Computed values

Calculations on Ag₂AuSn intermetallic (Pmmn) with PET-OMat-S (machine-learned potential) yield a minimum optical phonon frequency ω_min at the Γ point (imaginary modes negative) of 28.48 cm-1.
With PBEsol, we obtain for cadmium zinc selenide (CdZnSe₂) (P6₃mc) (under biaxial strain of -3% in the (0001) plane) a minimum optical phonon frequency ω_min at the Γ point (imaginary modes negative) of 28.74 cm-1.
With PBEsol, we obtain for scandium gallium aluminum nitride (ScGaAl₂N₄) (Pm) (+0.75% [010] uniaxial strain) a minimum optical phonon frequency ω_min at the Γ point (imaginary modes negative) of 149.8 cm-1, a one-third of the trace of the high-frequency dielectric tensor of 5.560 and a polarization-averaged long-wavelength refractive index of 2.358.
Calculations on hcp Mg (P63/mmc) (-1.5% biaxial strain in the (10-10) plane) with MEAM (force field) yield a minimum optical phonon frequency ω_min at the Γ point (imaginary modes negative) of 141.6 cm-1.
Calculations on indium aluminum oxide (InAlO₃) (R32) with LDA yield a minimum optical phonon frequency ω_min at the Γ point (imaginary modes negative) of 155.5 cm-1, a one-third of the trace of the high-frequency dielectric tensor of 4.038, a polarization-averaged long-wavelength refractive index of 2.010 and a birefringence (n_e − n_o) of -0.077.
With PBEsol, we obtain for scandium bismuth iron oxide (ScBi₂FeO₆) (R3) (-1.5% [0001] uniaxial strain) (remark: not the ground state) a minimum optical phonon frequency ω_min at the Γ point (imaginary modes negative) of 84.38 cm-1.
With PET-OMAD-S+D3(BJ) (machine-learned potential), we obtain for Mg2SnSiN4 (I-4) a minimum optical phonon frequency ω_min at the Γ point (imaginary modes negative) of 218.0 cm-1.
Calculations on zirconium oxide sulfide (P2₁3) with PBEsol yield a minimum optical phonon frequency ω_min at the Γ point (imaginary modes negative) of 137.5 cm-1, a one-third of the trace of the high-frequency dielectric tensor of 7.889, a polarization-averaged long-wavelength refractive index of 2.809 and a birefringence (n_e − n_o) of 0.000.
Calculations on TlInS2-II (R-3m) (+4.5% shear strain between [0001] and [11-20]) with PBEsol yield a minimum optical phonon frequency ω_min at the Γ point (imaginary modes negative) of 34.35 cm-1.
With SevenNet-0 (machine-learned potential), we obtain for lithium hexafluoroaurate (R3̄) (under biaxial strain of +1.6% in the (0001) plane) a minimum optical phonon frequency ω_min at the Γ point (imaginary modes negative) of 83.84 cm-1.
With PET-OMat-S (machine-learned potential), we obtain for tungsten molybdenum nitride (WMo₂N₃) (P6̄m2) a minimum optical phonon frequency ω_min at the Γ point (imaginary modes negative) of 80.65 cm-1.
Calculations on AgCuIn₄ intermetallic (I422) (+1% [001] uniaxial strain) with PET-MAD-S 1.6 (machine-learned potential) yield a minimum optical phonon frequency ω_min at the Γ point (imaginary modes negative) of 49.14 cm-1.